Within r2SCAN meta-GGA, LiLa2VO6 (P-1) is found to have an electron density of states mass of 15 m_e, an effective density of conduction states at 300 K of 1.4e+21 per cm³, a distance to the next conduction band of 0.01 eV, a hole mass of 3.0 m_e, a hole density of states mass of 5.8 m_e and an effective density of valence states at 300 K of 3.5e+20 per cm³. MgZrRuIr (F-43m) was studied in r2SCAN meta-GGA, where its wavelength (dip in reflectance) equals 520 nm and its reflectance (dip in reflectance) equals 35 %. Within r2SCAN+U, AgZnCo₂F₈ (No. 65) is found to have an electrons per atom (filled shells, F 2p) of 5.7 and a band centre from the valence band top (filled shells, F 2p) of -4.02 eV. La₄Ni₂Ga₅ (No. 10) was studied in r2SCAN meta-GGA, where its electrons per atom (filled shells, La 5d) equals 2.2, its band centre from the Fermi level (filled shells, La 5d) equals -1.90 eV, its electrons per atom (filled shells, La 4f) equals 0.2, its band centre from the Fermi level (filled shells, La 4f) equals -1.28 eV, its electrons per atom (filled shells, Ni 3d) equals 8.9 and its band centre from the Fermi level (filled shells, Ni 3d) equals -1.91 eV. Ni₂IrB (No. 63) was studied in r2SCAN meta-GGA, where its interband ε2 (0.5 eV) equals 107, its interband ε2 (0.75 eV) equals 75, its interband ε2 (1 eV) equals 57, its interband ε2 (1.25 eV) equals 42, its interband ε2 (1.5 eV) equals 33 and its interband ε2 (2 eV) equals 24. Within r2SCAN meta-GGA, BaN2 (C2/c) is found to have a bulk modulus of 56 GPa. MnTi₃S₆ (No. 163) was studied in r2SCAN meta-GGA, where its bulk modulus equals 57 GPa. Within r2SCAN+U, BaFeF6 (I4/mmm) is found to have an energy above hull of 95 meV/atom and a density of 2.95 g/cm³.